{"compound": "the reaction RhCl(PF3)2* + B* → Rh(PF3)2* + BCl* on Rh(211) precovered with 11.2 B per nm²", "system": "1.78 nm² cell", "method": "rev-vdW-DF2", "remark": "this method missed its lab check on clean surfaces' barriers; the clean surface was searched harder than the layer; the clean surface's cell may differ in width", "ΔE_a,app (covered − clean), with gas-phase reference states [eV]": 0.45}
{"compound": "reaction Cu(P(CH3)3)(acac)* → Cu(acac)* + P(CH3)3* on Al-terminated θ-CuAl2(001) precovered with 16.4 H per nm²", "system": "1.83 nm² cell, acac: acetylacetonate", "method": "rev-vdW-DF2", "remark": "this method missed its lab check on clean surfaces' barriers; the saddle has no imaginary mode on a rigid slab; the surface itself rearranges; the layer rearranges into a higher form than its reference, and a lower one may exist; may include a further rebuilding of the surface; the clean surface's value is doubtful", "ΔE_a,app (covered − clean), with gas-phase reference states [eV]": 1.87}
{"compound": "reaction Ru(dmbd)(CO)3* → Ru(dmbd)(CO)2* + CO* on Ru(10-15) precovered with 1.2 dmbd per nm²", "system": "1.69 nm² cell, dmbd: 2,3-dimethylbutadiene", "method": "RPBE//rev-vdW-DF2", "remark": "the clean surface was searched harder than the layer; only an estimate, as no saddle converged; it binds differently on the clean surface; the top lies below the separated reactants or products", "ΔE_a,app (covered − clean), with gas-phase reference states [eV]": 0.46}
{"compound": "H2O(ads) → OH(ads) + H(ads) on MeCp-covered Ir(211) (1.6 MeCp/nm²)", "system": "slab area 1.82 × 10⁻¹⁴ cm² per cell", "method": "rev-vdW-DF2", "remark": "this method missed its lab check on clean surfaces' barriers; the clean surface's cell may differ in width", "ΔE_a,app (covered − clean), with gas-phase reference states [eV]": 0.02}